Q: What does HSE06 give for the (Li_i–Ti_Hf) defect complex in monoclinic HfO2 (total magnetization (μB): 1 for q = +2, 0 for q = +1) (remark: the same atoms are lower as another defect)?
A: The ΔQ (+2/+1) is 3.00 amu^½ Å and the largest atom displacement on changing charge state, +2/+1 is 0.19 angstrom.